First-principles data

VMoSr$_4$O$_8$ [Cmmm, no. 65] was studied in r2SCAN, where its maximum site-projected spin moment equals 1.360 μB.
ordered CoCd$_{0.5}$Zn$_{0.5}$O$_2$ [Cm, no. 8] was studied in PBE (remark: not the ground state), where its maximum site-projected spin moment equals 2.370 μB.
FeScSi [Pnma, no. 62] was studied in PBE, where its maximum site-projected spin moment equals 0.020 μB.
Within PBEsol, ordered MnSe$_{0.5}$Te$_{0.5}$ [R3m, no. 160] (FM) is found to have a maximum site-projected spin moment of 4.187 μB.
Within PBE, GaFeBi$_2$O$_6$ [R3, no. 146] is found to have a maximum site-projected spin moment of 3.932 μB.
Within LAK, TiBiSc2O6 [R3] is found to have a maximum site-projected spin moment of 0.366 μB.
TlGeVO$_5$ [C2/c, no. 15] was studied in PBE+U, where its maximum site-projected spin moment equals 1.090 μB.
Within r2SCAN, Y2Mn2S7 [Fd-3m] (spins ferromagnetic) is found to have a maximum site-projected spin moment of 3.144 μB.